Calculated properties

r²SCANh predicts that chalcopyrite AgAlS2 has an ε_inf of 5.02, a lowest optical phonon frequency ω_opt(Γ) of 39 cm-1 and a highest zone-centre vibrational frequency including the LO shift of 498 cm-1.
DFT-r2SCAN gives ordered InTe0.5Se0.5 in P-6m2 a clamped-ion permittivity ε_∞ computed with the r2SCAN functional of 8.44.
DFT-HSE06 predicts that BaGa2Sb2O7 in R32 (remark: without LO-TO splitting) has a highest Γ-point phonon frequency of 905 cm-1.
DFT-HSE06 predicts that Rb2AgLuF6 in I4/m has a heat of formation of -3.06 eV per atom.
PBEsol, on the structure from r²SCAN predicts that GdScO3 in Pnma has an electronic part of the relative permittivity from the PBEsol functional of 5.06.
DFT-HSE06 predicts that Na2ZrSe3 in C2/m has a calculated direct gap E_g^dir of 2.29 eV and a calculated band gap with SOC of 1.99 eV.
DFT-r2SCAN predicts that Sc4Ni2In5 in P2/m has a cell volume per atom of 20.3 Å³/atom.
r²SCAN+rVV10 gives CuHg2Te3 in Imm2 a bulk modulus B of 50 GPa.
DFT-r2SCAN gives NdB3O6 in C2/c (remark: 4f moments left out) a net spin moment of 0.00 μ_B/atom.
DFT-HSE06 gives CuZn2InSe4 in I-42m a largest eigenvalue of the κ_l tensor at 300 K (HSE06 + BTE) of 8.05 W/m-K.
r²SCAN+rVV10 predicts that Ba5YO6 in C2/m has an elastic shear modulus of 43 GPa and a Young's modulus of elasticity of 111 GPa.
Boltzmann equation in r²SCAN+rVV10 predicts that Ga4SnSb2Te in I-4 (temperature: 300) has a r²SCAN+rVV10 κ_l,avg at T = 300 K of 12.95 W/m-K, a 300 K lattice thermal conductivity (LTC) in the lowest-κ direction from r2SCAN Boltzmann transport calculations of 12.50 W/m-K, a r2SCAN Boltzmann-transport lattice thermal conductivity anisotropy (highest/lowest direction) at 300 K of 1.05, an average phonon linewidth-to-frequency ratio at 300 K from the Boltzmann transport equation with r2SCAN of 0.80 % and a Wigner coherence term as a fraction of the total lattice thermal conductivity at 300 K (r2SCAN, Boltzmann transport) of 1.00 %.